First-principles data

When the second intermediate in the aqueous oxidation of the In-As bond of In(OH)2(H2O)-AsH2 (a cluster model of InAs) by H2O2 (no further explicit waters, etchant at 1 mol/L, multistep oxidation; at this point: with the bond whole and no new group other than water on the metal after the oxidant has split) is calculated with B3LYP-D4/C-PCM, the In(central)–As(leaving) bond length is 2.690 Å.